r2SCAN+D3(BJ) run on H2SSe3Y2 (Pm, #6) finished: electron band mass = 1.16 m_0
PBEsol run on BeZnS2 (I-42d) finished: electron band mass = 0.39 m_0
rVV10+U run on Hg3S2Te (C2, #5) finished: electron band mass = 0.73 m_0
WC run on Ba6Se3Te2S (C2/m) (remark: doubtful) finished: electron band mass = 0.35 m_0
TASK run on HgPb4Te6Zn (P3m1, #156) finished: electron band mass = 0.17 m_0
AM05 run on AgLiO2 (C2/c, #15) (remark: doubtful) finished: electron band mass = 1.12 m_0
LDA run on Ga3S2Se (P-1, #2) (remark: doubtful) finished: electron band mass = 0.15 m_0
r2SCAN+D4 run on H4KN2Na (Pm, #6) finished: electron band mass = 0.45 m_0